First-principles data

When RuCo2NiSi8 in Cm (at 4 GPa) is calculated with optB88-vdW, the volume is 13.3 Å³/atom.

When monoclinic GaAl7CaBa in P2, monoclinic is calculated with PBE, the volume is 22.6 Å³/atom.